First-principles data

- amorphous InGaZnO4 with a low mass density of 4.75 g cm⁻³, O atom (bonded to 1 Ga and 2 Zn at 1.77 to 1.96 Å), sample 7, generated by quenching, no defect introduced: r2SCAN with semicore states (remark: such values missed their lab check; a learned potential made the glass) ¹⁷O QCC (C_Q) -4.43 MHz
- amorphous InGaZnO_x (In/Ga/Zn molar ratio 2/2/1), O atom (bonded to 1 In, 1 Ga and 2 Zn; 3.51 Å from the defect) at interstitial H (charge -1; as H on metal; nearest metals Ga at 1.6 Å, Ga at 2.4 Å, Zn at 2.5 Å, Zn at 3.0 Å and In at 3.5 Å): LAK on r2SCAN geometries (remark: such values missed their lab check; a learned potential made the glass; usually not the lowest form at this charge; includes a lasting rearrangement of the glass) ¹⁷O QCC (C_Q) 2.22 MHz
- non-crystalline In2O3, O atom (bonded to 4 In; 2.96 Å from the defect) at interstitial H (charge -1; as H on metal; nearest metals In at 1.8 Å, In at 1.9 Å, In at 3.2 Å, In at 3.3 Å and In at 3.4 Å): r²SCAN (remark: such values missed their lab check; a learned potential made the glass; usually not the lowest form at this charge; includes a lasting rearrangement of the glass) ¹⁷O QCC (C_Q) 2.59 MHz, EFG asymmetry parameter η 0.85
- amorphous InGaZnO_x (In/Ga/Zn molar ratio 5/1/3), O atom (bonded to 3 In; 3.03 Å from the defect) at an O vacancy holding one H (charge +1; as H on metal; the missing O was bonded to 3 In and 1 Zn; nearest metals In at 2.0 Å, In at 2.4 Å, In at 2.5 Å, Zn at 2.9 Å and In at 3.4 Å): LAK on r2SCAN geometries (remark: such values missed their lab check; a learned potential made the glass; the structure isn't a minimum in HSE06) ¹⁷O QCC (C_Q) 4.34 MHz